DFT results

- BaPdAgCd (R3m), on the lattice of BaPdAgIn: r2SCAN ρλ figure of merit for basal-plane transport 15.69 10⁻¹⁶ Ω m², ρ0λ along c 30.30 10⁻¹⁶ Ω m²
- Ni2Ga2Ge (P-3m1): PBEsol ρλ figure of merit for basal-plane transport 12.73 10⁻¹⁶ Ω m², ρ0λ along c 24.77 10⁻¹⁶ Ω m², Poisson's ratio νH in the Hill approximation 0.301, vL (polycrystal) 5.253 km/s, polycrystalline transverse sound velocity 2.805 km/s, Debye temperature from elastic wave velocities 390.5 K